Computed values

According to ωB97X-D3(BJ), gas-phase ligand exchange between Nb(CH3O)5 and BH3 to form NbH(CH3O)4 and BH2OCH3 has a Nb-H bond length in the first product (bond formed by the reaction) of 1.77 Å, a Mayer's bond order for the new niobium-hydrogen bond in the first-listed product of 0.95, a Hirshfeld stockholder charge on the first product's niobium atom of 0.90 e, a length of the newly formed B–O bond in the second product of 1.34 Å, a BO_Mayer(B–O) of the new bond in product 2 of 1.38 and a Hirshfeld charge on B in the second product of 0.19 e.

According to ωB97X-D3(BJ), the transition state of the gas-phase ligand exchange NbH3Cp2 + SiH3N(CH3)2 → NbH2(N(CH3)2)Cp2 + SiH4 (singlet-state reaction) has a Nb-H distance (breaking bond) of 2.30 Å, a Mayer bond order of the scissile niobium–hydrogen bond of 0.25, a Si-N distance (breaking bond) of 1.98 Å, a Mayer bond order of the scissile silicon–nitrogen bond of 0.52, an interatomic distance R(Nb-N) of the incipient bond of 2.43 Å and a Nb–N Mayer bond order (forming bond) of 0.43.